Computed values

r2SCAN+rVV10 gives the reaction Si-OH + H2 → Si-H + H2O of one molecule with one Si-OH bond in amorphous SiO$_2$ containing one OH for every six silicon atoms (simulated as Si$_{36}$O$_{75}$H$_6$) (at one 1.62 Å bond picked for a low transition state, with the attacked Si bonded to 4 O, and the leaving O to 1 H and 1 Si at an angle of 114° to the bond, before the molecule comes) (remark: the glass is a bond-switching model) a Bader charge of the attacked Si of 3.25 e and a Bader charge of the leaving O of -1.46 e.
r2SCAN+rVV10 gives the reaction Si-N + H2O → Si-OH + H-N of one molecule with one Si-N bond in hydrogenated amorphous silicon carbonitride (SiCN:H) with 39% H (modelled as Si36N22C28H54) (at one 1.72 Å bond picked as typical, with the attacked Si bonded to 4 N, and the leaving N to 3 Si at angles of 120° and 127° to the bond, before the molecule comes) (remark: the glass is a bond-switching model) a Bader charge of the attacked Si of 3.09 e and a Bader charge of the leaving N of -2.32 e.
r2SCAN+rVV10 predicts that the reaction Si-O + H2 → Si-H + H-O of one molecule with one Si-O bond in organosilicate glass (SiCOH) with CH3/Si = 2/3 (Si$_{27}$C$_{18}$O$_{45}$H$_{54}$ model) (at one 1.64 Å bond picked for a low transition state, with the attacked Si bonded to 3 O and 1 C, and the leaving O to 2 Si at an angle of 127° to the bond, at the transition state) (remark: the glass is a bond-switching model) has a Bader charge of the attacked Si of 3.07 e, a Bader charge of the leaving O of -1.54 e, a Bader charge of the molecule's attacking H of -0.61 e and a Bader charge of the transferred H of 0.57 e.
r2SCAN+rVV10 gives the reaction Si-O + HF → Si-F + H-O of one molecule with one Si-O bond in vitreous Si$_2$N$_2$O (at one 1.61 Å bond picked as typical, with the attacked Si bonded to 3 O and 1 N, and the leaving O to 2 Si at an angle of 122° to the bond, with the molecule beside it, before it reacts) (remark: a learned potential made the glass) a Bader charge of the attacked Si of 3.23 e, a Bader charge of the leaving O of -1.64 e, a Bader charge of the molecule's F of -0.81 e and a Bader charge of the transferred H of 0.72 e.